Calculated properties

PET-MAD-S 1.6 (machine-learned potential) gives TiTaAl₂ (space group P2/m) a formation enthalpy of -0.21 eV/atom.